Simulation summary

ωB97M-V//r2SCAN+rVV10 run on a-HfO2 (6.7 OH/nm²), tetrakis(dimethylamido)hafnium adsorbed on a full inhibitor layer of (dimethylamino)dimethyl(3,3,3-trifluoropropyl)silane (bound by SiMe2(C2H4CF3)(NMe2) + H* → SiC5H10F3* + C2H7N; 1.7 per nm²), less one molecule per cell,, lateral cell area: 1.19 nm² (remark: not checked against measurements; one patch of a glass that a learned potential made) finished: molecular adsorption energy (negative if bound) = -1.41 eV